{"compound": "amorphous In-Ga-Zn oxide (In:Ga:Zn = 2:1:1)", "system": "random O atom, defect-free", "method": "r2SCAN with a full core hole", "remark": "such values missed their lab check; a learned potential made the glass", "mean of 64 site-resolved O K-edge NEXAFS onsets (threshold of 0.25 Mb, spectra broadened by 1 eV and calibrated to the experimental peak of ZnO) [eV]": 531.87, "photon energy at which the O K-edge absorption cross-section rises to 0.25 Mb (lowest of 64 sites, 1 eV broadening, calibrated on the experimental ZnO peak) [eV]": 530.88, "O K-edge onset (σ = 0.25 Mb, 1 eV broadening, calibrated to expt. ZnO peak, max. of 64 sites) [eV]": 533.05, "standard deviation (1σ) of the O K-edge absorption onset over 64 sites [eV]": 0.44, "O K-edge absorption onset averaged over the 7 sites bonded to 2 In and 1 Ga (0.25 Mb threshold, 1 eV broadening, calibrated to the measured ZnO peak) [eV]": 531.85, "mean O K-edge absorption onset over the 8 sites bonded to 2 In, 1 Ga and 1 Zn (cross-section threshold 0.25 Mb, 1 eV broadening, calibrated to the measured ZnO peak) [eV]": 532.01}